| Crystal | Space group | Case | Functional | Remark | Energy of formation [eV] |
|---|---|---|---|---|---|
| CdSr2O3 | Imm2, #44 | Sr_Cd (q = 0), 30-atom cell, μi = μi(pure element) | MACE-MPA-0 (machine-learned potential) | - | -3.52 |
| AlIn3As3Sb | Pmm2, #25 | V_In (q = 0) (next to 3 As and 1 Sb), 32-atom cell, μi = μi(pure element) | r²SCAN | - | 3.63 |
| W3NbSe6Te2 | Pm, #6 | Te_Se (q = 0) (site 3 of 6), 24-atom cell, μi = μi(pure element) | HSE | doubtful: it includes the strain energy of another functional's geometry | 0.62 |
| CoGeTe | Pbca, #61 | V_Ge (q = 0), 24-atom cell, μi = μi(pure element) | SevenNet-l3i5 (machine-learned potential) | - | 1.70 |
| Pb4Sn3S4Se3 | Cm | neutral S vacancy (site 4 of 4), 42-atom cell, from the pure elements | PET-OMAD-S (machine-learned potential) | - | 2.04 |
| ordered W0.25Mo0.75C | Pmn21, #31 | V_C (q = 0) (next to 4 Mo and 2 W), 32-atom cell, μi = μi(pure element) | r2SCAN+SOC | doubtful: it includes the strain energy of another functional's geometry | 2.59 |
| CaAl2S2Se2 | Cccm | neutral Se vacancy, 56-atom cell, from the pure elements | GGA-PBEsol | - | 3.18 |
| PtCuCaGe2 | I-4m2, #119 | V_Ge (q = 0), 25-atom cell, μi = μi(pure element) | r²SCAN | - | 1.68 |
| TiVMoCo | F-43m | neutral Ti vacancy, 32-atom cell, from the pure elements | PET-OMat-S (machine-learned potential) | - | 3.24 |
| NbRu5NiAl5 | I-4m2 | neutral Al vacancy (site 1 of 3), 24-atom cell, from the pure elements | GAM | doubtful: it includes the strain energy of another functional's geometry | 5.72 |
| CrAs2 | Pnn2, #34 | Cu_i (q = 0), As-rich case, periodic cell with 36 atoms | r²SCAN | doubtful: it includes the strain energy of another functional's geometry | 2.45 |
| Pt3TiS8 | P-3m1, #164 | V_S (q = 0) (site 2 of 4), 48-atom cell, μi = μi(pure element) | PET-OMat-S+D3(BJ) (machine-learned potential) | - | 2.25 |
| AlInAsSb | P3m1, #156 | Al_Sb (q = 0), 36-atom cell, μi = μi(pure element) | SevenNet-0+D3(BJ) (machine-learned potential) | - | 1.54 |
| Cs4Fe2O5 | C2/c | neutral Cs vacancy (6-fold site), 44-atom cell, from the pure elements | MS-PBEl | not the ground state; doubtful: it includes the strain energy of another functional's geometry | 1.92 |
| Ni2Co2GeSi3 | Pm, #6 | Si_Ge (q = 0), 32-atom cell, μi = μi(pure element) | GGA-PBEsol | - | -0.58 |
| SnZn4Au3Sr2 | P-4m2, #115 | V_Au (q = 0) (4-fold site), 30-atom cell, μi = μi(pure element) | optPBE-vdW | doubtful: it includes the strain energy of another functional's geometry | 1.00 |
| Al4InAs2Sb3 | Cm, #8 | V_Al (q = 0) (site 4 of 4), 30-atom cell, μi = μi(pure element) | PET-OMAD-S (machine-learned potential) | - | 2.49 |
| Pt8LaSr3 | Cm, #8 | C_i (q = 0), 36-atom cell, μi = μi(pure element) | r2SCAN+D3(BJ)-ATM+SOC | doubtful: it includes the strain energy of another functional's geometry | 1.79 |
| ZnRh2Y3Mg3 | P31m, #157 | V_Mg (q = 0), 27-atom cell, μi = μi(pure element) | MACE-MPA-0 (machine-learned potential) | - | 0.61 |
| GdCsS2 | P63/mmc, #194 | V_Gd (q = 0), 32-atom cell, μi = μi(pure element) | r²SCAN | - | 10.46 |
| In5GaAs2Sb4 | Pm | neutral Sb interstitial, 24-atom cell, from the pure elements | GGA-PBEsol | - | 0.95 |
| MnFe6CoB4 | Cmm2 | neutral Co-on-Fe antisite (next to 4 B, 1 Co, 7 Fe and 3 Mn), 36-atom cell, from the pure elements | r²SCAN | - | 0.04 |
| Cd3Se2Te | I-4m2 | neutral O interstitial, 30-atom cell, from the pure elements | HSE | - | 0.27 |
| Pt2Hf3S3Se7 | P3m1, #156 | V_Pt (q = 0) (next to 6 S), 45-atom cell, μi = μi(pure element) | vdW-DF3-opt2 | doubtful: it includes the strain energy of another functional's geometry | 4.18 |